Computed values

| Formula | Case | Method | Remark | Log10 of the uptake rate on W(110) over that on SiO2 (150 °C) | Log10 of the uptake rate on W(110) over that on SiO2 (250 °C) | Log10 of the uptake rate on W(110) over that on SiO2 (350 °C) |
|---|---|---|---|---|---|---|
| bare W(110) vs. a-SiO2 (4.1 OH/nm²) | initial uptake of (diisopropylamino)silane with no inhibitor, precursor at 10 Pa | transition-state theory on r2SCAN+rVV10 (no better than guessing on published processes) | this method missed its lab check on sticking probabilities; first steps on ideal surfaces, not a film's selectivity; one patch of a glass that a learned potential made; the reference surface relaxed to a lower form; the slab has a lower form; this approach missed its lab check on selectivity; uptake on W(110) may be too high | 0.0 | 0.4 | 1.2 |